mBJ run on ordered ScIn0.5Ga0.5O3 (space group #187) finished: electron effective mass = 0.56 m0
r2SCAN meta-GGA run on YScAl2O6 (space group #164) finished: electron effective mass = 0.43 m0
DFT-LDA run on ordered W0.5Mo0.5Se2 (space group #187) finished: electron effective mass = 0.52 m0
LAK run on ordered SiS0.5Se1.5 (space group #5) (remark: doubtful) finished: electron effective mass = 0.52 m0
DFT-LDA run on Ba2SnTiO6 (space group P4mm), +3% shear strain between [001] and [100] finished: electron effective mass = 0.50 m0
PBE+D3(BJ) run on ordered MgGe0.5Si0.5O3 (space group #9), +4.5% [100]/[010] shear strain finished: electron effective mass = 0.43 m0
DFT (PBE) run on ScBi2AlO6 (space group R3) finished: electron effective mass = 0.56 m0
DFT-LDA run on PbAs2S4 (space group #62), at 8 GPa finished: electron effective mass = 0.26 m0
r2SCAN meta-GGA run on K3MoI6 (space group #225), lattice fixed to that of K3MoBr6 (remark: doubtful) finished: electron effective mass = 0.82 m0
DFT-LDA run on HfGeO4 (hafnium germanate) (space group #65) finished: electron effective mass = 0.36 m0
DFT (PBEsol) run on HfO2 (hafnium oxide) (space group #137), (001)-plane biaxial strain: +3% finished: electron effective mass = 0.70 m0
PBE+D3(BJ) run on ordered In0.5Ga0.5S0.125Se0.875 (space group #6), uniaxial [010] strain of +2.4%, laterally clamped (remark: doubtful: the gap is so narrow that the bands may be inverted) finished: electron effective mass = 0.08 m0